Simulation summary

Formula  System  Method  Remark  Harmonic wavenumber (intensity-weighted mean) [cm-1]
hydroxylated α-cristobalite SiO2(101) (single silanols, 4.9 OH/nm²)  band of the antisymmetric deformation of CH3 bonded to N (12 modes per cell) at the reacting site after the step Zn-O-H* + Hf(NMe2)4 → Zn-O-Hf(NMe2)3* + HNMe2 (earlier: ZnMe2 binds at O-H and loses Me as CH4, then H2O replaces the grafted group's Me with OH, releasing CH4), 1.6 nm² supercell  rev-vdW-DF2  such values missed their lab check in r2SCAN+rVV10; the product may have lower forms  1437